First-principles data

Crystal & Symmetry & System & Functional & Remark & Result \\
\hline
BaPbZr2O6 & #25 & - & TPSS & doubtful: it includes the strain energy of another functional's geometry & formation energy per atom -2.94 eV per atom \\
2H-copper indium oxide & - & +2.4% shear deformation between [11-20] and [0001] & PET-OMAD-S (machine-learned potential) & - & strain energy Es 0.355 meV atom⁻¹; τ_shear 0.390 GPa \\
rock-salt SnP & Fm-3m & +4.5% uniaxial strain along [001] & PET-MAD-S 1.6 (machine-learned potential) & - & strain energy Es 15.88 meV atom⁻¹; axial stress under uniaxial loading (tensile positive) 5.179 GPa \\
BaCa3Al2Nb2O12 & I4mm & - & r2SCAN & doubtful & electron band mass 0.43 m_e \\
La2ScAlO6 & #148 & +0.8% isotropic strain within the (0001) plane & SCAN & - & hole effective mass mh* harmonically averaged over directions 1.046 m_e; strain energy Es 1.770 meV atom⁻¹; direction-averaged in-plane stress σip (positive for tension) 3.219 GPa \\
ordered Ge0.25Si0.75 & #31 & - & GFN1-xTB (tight binding) & - & computed band-gap energy 0.38 eV \\
RhCuAl4 & #123 & at 10 gigapascals & r2SCAN & - & a 4.118 Å; length of lattice vector c 5.387 Å; volumetric mass density 4.988 g/cm^3; ⟨dNN⟩ 2.457 Å; shortest Rh–X distance (X in the first shell) 2.466 Å; longest center-to-vertex distance in the Rh coordination polyhedron 2.693 Å \\
TiSi5C6 & P3m1 & - & PBE & - & formation energy per atom -0.21 eV per atom \\